Computed values

Calculations on the interface of InSb₀.₁₈₇₅P₀.₈₁₂₅ with InP, strained to InP (110) with HSE06 + spin-orbit coupling yield an electron barrier from the first layer into the second of 0.0159 eV, a hole barrier from the first layer into the second of 0.508 eV, a calculated first layer's gap of 0.860 eV and a calculated second layer's gap of 1.38 eV.

With r²SCAN+rVV10, we obtain for I41/a CaZnF4(001) on Fm-3m SrO(100) a work of separation of 0.975 J/m², a shortest distance across of 2.07 Å and an interface dipole of 2.44 eV.

With r²SCAN+rVV10 with HSE06 band edges, we obtain for the NbSe₂(0001)/cubic HfO₂(111) contact (remark: this method failed a lab check: a barrier's change between two metals on one substrate) an electron barrier of 3.94 eV and a hole barrier of 1.49 eV.

With r²SCAN+rVV10 with HSE06 band edges, we obtain for Fm-3m KF(100) on Fm-3m LiBr(100) a valence offset (film less substrate) of -2.42 eV and a conduction offset (film less substrate) of -0.155 eV.